Calculated properties

r²SCAN with semicore states run on In-Ga-Zn oxide (amorphous, 3:2:1 metal atomic ratio), O atom (bonded to 2 In and 1 Ga at 1.82 to 2.27 Å), pristine, quenched model 6 (remark: such values missed their lab check; a learned potential made the glass) finished: ¹⁷O quadrupole coupling constant (C_Q) = 5.24 MHz
ωB97M-V//ωB97X-D3(BJ) run on Sn(CH3)4 + SiCl(CH3)3 → Sn(CH3)3Cl + Si(CH3)4 (gas-phase ligand exchange) (remark: not checked against measurements) finished: enthalpy barrier at 298 K with respect to the free reactants on the singlet potential energy surface = 196.6 kJ/mol
PBEsol on r²SCAN+rVV10 geometries run on TiN/o-HfO2/TiN stack in short circuit ((001)-oriented Pca2_1 film, Ti-terminated (111) electrodes), 8 cation planes thick, rock-salt TiN strained to fit the film, abrupt single-domain model, polarization counted from cubic fluorite, with 1/2 O removed and 1/2 N added for each outermost cation at its top interface, polarized toward the top interface (remark: not checked against measurements; includes any change in the interface's reconstruction) finished: energy change from the stoichiometric interface (relative to O2 and N2 at 0 K, uncorrected) = 1.63 eV per O replaced
LAK on r²SCAN geometries run on In-Ga-Zn oxide (amorphous, 2:3:1 metal atomic ratio), In atom (bonded to 6 O; 3.87 Å from the defect) at an O vacancy with one H 2.9 Å away (charge -1; as H on metal; the missing O was bonded to 1 In and 2 Ga; the metals nearest to the vacant site are Ga at 1.4 Å, Ga at 1.6 Å, In at 2.2 Å, Ga at 2.8 Å and Ga at 3.5 Å) (remark: such values missed their lab check, which had only other elements; a learned potential made the glass; metals trap two of the electrons, and in HSE06 such forms are almost never as stable as charge +1) finished: ¹¹⁵In NQCC (C_Q) = 297 MHz
HISS run on extra O atom at an interstitial site near the amorphous Al2O3/amorphous InGaZn4O7 interface, site in a-Al2O3 at 4.4 Å from interface no. 1, coordinated by 3 Al in the +2 state and by 4 Al in the -2 state (remark: one site in one model; a metastable level in HSE06; the same calculation in HSE06 missed its lab check) finished: -1/-2 trap level above the valence band edge of amorphous InGaZn4O7 = 1.08 eV
r2SCAN meta-GGA run on a-In-Ga-O (cation ratio In:Ga = 1:1), O atom (bonded to 1 In and 3 Ga; to 3 Ga without the defect; 3.34 Å from the defect) at an O vacancy with one H 3.3 Å away (charge -1; as H on metal; the missing O was bonded to 1 In and 2 Ga; the metals nearest to the vacant site are In at 1.5 Å, Ga at 1.7 Å, Ga at 2.7 Å, Ga at 3.5 Å and In at 3.7 Å) (remark: not checked against measurements; a learned potential made the glass; metals trap two of the electrons, and in HSE06 such forms are almost never as stable as charge +1; without the cell's charged background, about 0.2 eV higher per unit of positive charge; with the core hole its sign may differ) finished: initial-state contribution to the O 1s binding energy shift from the average over O atoms in the defect-free film = -0.13 eV, change in the atom's initial-state O 1s binding energy on introducing the defect = -0.50 eV
PBEsol on HSE06 geometries run on anatase titania, manganese substituting for titanium, charge -2, spin 5/2, about D2d symmetry, nucleus: O with 2 Ti at 1.86 to 1.87 Å and 1 Mn at 2.19 Å, 2.19 Å from the atom with the most spin, mean of 2 alike finished: isotropic hyperfine parameter a for ¹⁷O = -7.26 MHz, electron–nuclear dipolar coupling constant T for ¹⁷O (A∥ = A_iso + 2T) = -1.08 MHz, spin-up minus spin-down electron count in the atom's Voronoi cell = 0.057 electrons
RPBE//r²SCAN+rVV10 run on hydroxylated α-Al2O3(0001), with 5.1 terminal OH and 5.1 bridging OH per nm², reaction O-H* + Si2Cl6 → O-Si(SiCl3)Cl2* + HCl (first ligand exchange; SiCl3 = trichlorosilyl), in-plane supercell area of 1.37 nm² (remark: r2SCAN+rVV10 missed its lab check on barriers; a higher saddle may lie on the way) finished: energy barrier relative to the adsorbed reactants = 0.28 eV, energy of the transition state with respect to the infinitely separated reactants = 1.10 eV, transition-state energy relative to the adsorbed products = 0.63 eV, effective activation barrier E_eff (maximum height of any state above any preceding state, desorption included) = 1.10 eV